DFT results

With DFT-HSE06, we obtain for Ti on In's site next to interstitial O in bixbyite In2O3 (Ia-3) (in its lowest form at each charge) (remark: not checked against measurements) an E(+1/-1) - E_VBM of 2.19 eV, a dε(+1/-1)/dP, referenced to the VBM of 12 meV/GPa and a linear pressure coefficient of E_CBM − ε(+1/-1) of 25 meV/GPa. Calculations on a Rh substitutional on Hf in baddeleyite-type hafnium oxide (overall spin moment 0 μB when the defect charge is -3, 1 μB when it is -4, metastable arrangement when it is -3) with DFT-HSE06 (remark: one charge is never the lowest (negative U)) yield an E(-3/-4) - E_VBM of 4.77 eV and an E_CBM - E(-3/-4) of 0.95 eV. Calculations on an interstitial N atom in AlAs (aluminum arsenide) with DFT-HSE06 (remark: a lower state may be missing; this method missed its lab check) yield an E(+1/0) - E_VBM of 0.26 eV, an E_CBM - E(+1/0) of 1.83 eV, an E(0/-1) - E_VBM of 1.21 eV, an E_CBM - E(0/-1) of 0.88 eV, an E(-1/-3) - E_VBM of 1.70 eV and an E_CBM - E(-1/-3) of 0.39 eV. Calculations on a Ge–vacancy defect pair (Ge_Al–V_O) in α-alumina (#167) (minimum-energy configuration at every charge state) with DFT-HSE06 (remark: not checked against measurements) yield an E(0/-1) - E_VBM of 6.02 eV, a dε(0/-1)/dP, referenced to the VBM of 24 meV/GPa and a linear pressure coefficient of E_CBM − ε(0/-1) of 27 meV/GPa. Calculations on Ge on Si's site next to a vacancy of N in beta-Si3N4 (P63/m) (on the N site with 3 Si neighbours at a mean 1.73 Å, net spin 0 μB at charge +3 and 1 μB at charge +2) with DD-r²SCAN (remark: one charge is never the lowest (negative U)) yield an E(+3/+2) - E_VBM of 1.04 eV and an E_CBM - E(+3/+2) of 5.91 eV. With DFT-HSE06, we obtain for an adatom of Ti on free-standing monolayer SnS (puckered) (remark: the defect holds the carrier little better than the perfect sheet does; the same atoms are lower as another defect; an unsure charge correction; such values missed their lab check) an E(-1/-2) - E_VBM of 2.46 eV, an E_CBM - E(-1/-2) of -0.23 eV and a CTL (-1/-2) w.r.t. vacuum of -2.75 eV. With G0W0@r²SCAN + r²SCAN relaxation energies, we obtain for Nb on Zr's site in monoclinic ZrO2 (P21/c) (remark: less sure for a partly filled d or f shell; the host's gap may be too narrow; not converged with the cell's size; not checked against measurements) an E(+1/0) - E_VBM of 3.91 eV. With DFT-r2SCAN, we obtain for a C–N defect pair (C_O–N_O) in β-gallium oxide (#12) (minimum-energy configuration at every charge state) (remark: not checked against measurements) an E(+3/+1) - E_VBM of 1.46 eV, a dε(+3/+1)/dP, referenced to the VBM of -10 meV/GPa and a linear pressure coefficient of E_CBM − ε(+3/+1) of 55 meV/GPa. With DFT-r2SCAN, we obtain for Co on Si's site in 4H-SiC (P63mc) (on the hexagonal site of Si, net spin 0 μB at charge +1 and 1 μB at charge 0) (remark: this method missed its lab check) an E(+1/0) - E_VBM of 0.79 eV and an E_CBM - E(+1/0) of 1.82 eV. Calculations on an interstitial Cr atom in rutile titanium dioxide with DD-RSH-CAM (remark: a lower state may be missing; less sure for a partly filled d or f shell; this method missed its lab check) yield an E(+4/+3) - E_VBM of 1.06 eV, an E_CBM - E(+4/+3) of 3.02 eV, an E(+3/0) - E_VBM of 3.51 eV and an E_CBM - E(+3/0) of 0.56 eV. With G0W0@r²SCAN + r²SCAN relaxation energies, we obtain for a Mo substitutional on Dy in Dy2O3 (dysprosium oxide) (#206) (at the 8a Wyckoff position with 6 O nearest neighbours, average distance 2.28 Å) (remark: less sure for a partly filled d or f shell; the host's gap may be too narrow; not converged with the cell's size; not checked against measurements) an E(+3/+2) - E_VBM of 2.04 eV. Calculations on a vacancy of As in zinc-blende GaAs (F-43m) (net spin 1 μB at charge 0 and 0 μB at charge -1) with DFT-HSE06 (remark: one charge is never the lowest (negative U)) yield an E(0/-1) - E_VBM of 0.65 eV and an E_CBM - E(0/-1) of 0.70 eV. Calculations on a Sn substitutional on Zn in ZnInGaO4 (indium gallium zinc oxide) (#160) with HSE06 + a hydrogenic model with r²SCAN's band mass (remark: the host's gap may be too narrow) yield an E(+2/+1) - E_VBM of 2.93 eV, an E_CBM - E(+2/+1) of 0.11 eV, an E(+1/0) - E_VBM of 3.01 eV and an E_CBM - E(+1/0) of 0.03 eV. With DD-r²SCAN, we obtain for a C–vacancy defect pair (C_B–V_N) in c-boron nitride (minimum-energy configuration at every charge state) (remark: the pair may not be bound; not checked against measurements) an E(+2/+1) - E_VBM of 2.89 eV, a dε(+2/+1)/dP, referenced to the VBM of -9 meV/GPa and a linear pressure coefficient of E_CBM − ε(+2/+1) of 13 meV/GPa. Calculations on an extra Cu atom in amorphous Al3O3N (mean over cells' lowest sites) with DD-PBE0 on r²SCAN geometries (remark: not checked against measurements; a learned potential made the glass; a charge between them is left out, as it didn't stay on the guest) yield an E(+1/-1) - E_VBM of 4.52 eV. With DD-r²SCAN, we obtain for a Rh substitutional on Ga in GaN (gallium nitride) (minimum-energy configuration at every charge state) (remark: not checked against measurements) an E(0/-1) - E_VBM of 2.20 eV, a dε(0/-1)/dP, referenced to the VBM of 15 meV/GPa and a linear pressure coefficient of E_CBM − ε(0/-1) of 23 meV/GPa. With DD-r²SCAN, we obtain for a F–O defect pair (F_i–O_i) in Ge (germanium) (minimum-energy configuration at every charge state) an E(+1/-1) - E_VBM of 0.10 eV, a dε(+1/-1)/dP, referenced to the VBM of -28 meV/GPa and a linear pressure coefficient of E_CBM − ε(+1/-1) of 76 meV/GPa. With r²SCAN+rVV10 on r²SCAN geometries, we obtain for an extra La atom in organosilicate glass (SiCOH) with one methyl group to each Si (lowest-energy site per supercell, averaged over supercells) (remark: not checked against measurements; the glass is a bond-switching model) an E(+2/+1) - E_VBM of 1.63 eV and an E(+1/0) - E_VBM of 4.49 eV. With DD-r²SCAN, we obtain for a Mg substitutional on Si in alpha-quartz silica (net spin moment: 1 μB for charge +1, 0 μB for charge 0) (remark: it has rearranged away from the named sites; the same atoms are lower as another defect) an E(+1/0) - E_VBM of 2.99 eV and an E_CBM - E(+1/0) of 7.59 eV. With r²SCAN with HSE06 band edges, we obtain for a Ga substitutional on Ta in ferroelectric lithium tantalate (#161) (remark: the carriers may be the host's own; a charge may not be stable; the host's gap is unsure; the carriers probably lie mostly on the host's atoms) an E(+4/+3) - E_VBM of 0.32 eV and an E_CBM - E(+4/+3) of 5.12 eV. Calculations on oxygen interstitial (O_i) in amorphous In-Ga oxide with In:Ga = 2:1 (where the defect of charge 0 is a peroxide species, first O coordinated to Ga at 2.07 Å and In at 2.31 and 2.55 Å, second to In at 2.14 and 2.19 Å) with DFT-HSE06 (remark: a learned potential made the glass; not checked against measurements, and a related check on crystals missed; one site in one model) yield an E(0/-2) - E_VBM of 1.76 eV. Calculations on Zr on Mo's site in free-standing monolayer 2H-MoS2 with r²SCAN+rVV10 + SOC (remark: such values missed their lab check) yield an E(-1/-2) - E_VBM of 1.65 eV, an E_CBM - E(-1/-2) of 0.08 eV and a CTL (-1/-2) w.r.t. vacuum of -4.47 eV. Calculations on a vacancy–H defect pair (V_Al–H_i) in AlN (aluminum nitride) (minimum-energy configuration at every charge state) with DD-r²SCAN (remark: the spin is unsure; not checked against measurements) yield an E(0/-1) - E_VBM of 2.44 eV, a dε(0/-1)/dP, referenced to the VBM of -5 meV/GPa and a linear pressure coefficient of E_CBM − ε(0/-1) of 48 meV/GPa. Calculations on an In substitutional on Hf in HfZrO4 (HZO) (#4) (alloy with ordered site occupancies) with r²SCAN with HSE06 band edges + a polaron self-interaction correction (remark: a charge may not be stable; the host's gap may be too narrow; the carriers probably lie mostly on the host's atoms; this method missed its lab check) yield an E(+1/0) - E_VBM of 0.78 eV, an E_CBM - E(+1/0) of 4.92 eV, an E(0/-1) - E_VBM of 0.83 eV and an E_CBM - E(0/-1) of 4.87 eV. With dielectric-dependent range-separated hybrid r²SCAN, we obtain for tin interstitial embedded in the layer of an unsupported 1T-SnS2 monolayer (remark: the same atoms are lower as another defect; such values missed their lab check) an E(0/-1) - E_VBM of 3.22 eV, an E_CBM - E(0/-1) of 0.37 eV, a CTL (0/-1) w.r.t. vacuum of -4.81 eV, an E(-1/-2) - E_VBM of 3.58 eV, an E_CBM - E(-1/-2) of 0.00 eV and a CTL (-1/-2) w.r.t. vacuum of -4.44 eV. Calculations on a B substitutional on N in InAl7N8 (#8) (ordered alloy, Wyckoff position 2a, coordinated by 4 Al at an average distance of 1.94 Å) with DFT-HSE06 (remark: the host's gap may be too narrow) yield an E(+4/+1) - E_VBM of 1.38 eV, an E_CBM - E(+4/+1) of 3.17 eV, an E(+1/0) - E_VBM of 1.81 eV, an E_CBM - E(+1/0) of 2.74 eV, an E(0/-1) - E_VBM of 2.56 eV and an E_CBM - E(0/-1) of 1.99 eV. Calculations on an interstitial Rh impurity in hydrogenated silicon carbonitride dielectric (amorphous SiCN:H, [H] = 39 at.%) (lowest-energy site per supercell, averaged over supercells) with r²SCAN+rVV10 on r²SCAN geometries (remark: not checked against measurements; the glass is a bond-switching model; inside a band) yield an E(+3/+2) - E_VBM of -0.61 eV and an E(+2/+1) - E_VBM of -0.49 eV. Calculations on amorphous HfO2 with one added Co atom (lowest-energy site per supercell, averaged over supercells) with HSE06 on r²SCAN geometries (remark: not checked against measurements; a learned potential made the glass; an electronic state is unsure) yield an E(0/-1) - E_VBM of 4.67 eV. Calculations on F on O's site in Si2N2O (Cmc21) (in its lowest form at each charge) with DFT-r2SCAN (remark: not checked against measurements) yield an E(+1/-1) - E_VBM of 3.18 eV, a dε(+1/-1)/dP, referenced to the VBM of -4 meV/GPa and a linear pressure coefficient of E_CBM − ε(+1/-1) of 71 meV/GPa. Calculations on B_S defect in a free-standing 2H-WS2 monolayer with r²SCAN+rVV10 (remark: such values missed their lab check) yield an E(+1/0) - E_VBM of -0.20 eV, an E_CBM - E(+1/0) of 2.18 eV, a CTL (+1/0) w.r.t. vacuum of -6.16 eV, an E(0/-1) - E_VBM of 0.74 eV, an E_CBM - E(0/-1) of 1.23 eV and a CTL (0/-1) w.r.t. vacuum of -5.21 eV. With DFT-r2SCAN, we obtain for a Sn–C defect pair (Sn_Si–C_i) in Si (silicon) (minimum-energy configuration at every charge state) an E(0/-1) - E_VBM of 0.74 eV, a dε(0/-1)/dP, referenced to the VBM of -8 meV/GPa and a linear pressure coefficient of E_CBM − ε(0/-1) of -10 meV/GPa. Calculations on a Sb substitutional on Al in α-aluminum fluoride (#167) with DD-RSH-CAM (remark: the host's gap may be too wide) yield an E(-3/-4) - E_VBM of 14.36 eV and an E_CBM - E(-3/-4) of 1.15 eV.